Experimentally, CaTiO3 (perovskite, Pnma) has a shear modulus of 104 GPa (isotropic aggregate value). We ran r2SCAN on rhombohedral CaTiO3 (calcium titanium oxide) (R-3, No. 148) and found that its shear modulus μ is 66 GPa and its Young's modulus is 173 GPa.

When Th5N4H8 (P-1) is calculated with r2SCAN, the magnetic moment per atom is 0.00 Bohr magnetons per atom.